First-principles data

According to r²SCAN+rVV10, the reaction SiH4(g) → SiH3* + H* (dissociative adsorption; SiH3 goes to the Ga atom and H to the Sb atom) at two bonded surface atoms (bare Ga and bare Sb) on adsorbate-free GaSb(110) (A = 1.58 nm² per surface cell) has a Bader charge of the reacting Sb atom at the transition state of -0.16 e, a Bader charge of the reacting Ga atom at the transition state of 0.34 e, a Bader charge of the reacting Si atom at the transition state of 2.09 e and a Bader charge of the reacting H atom at the transition state of -0.31 e.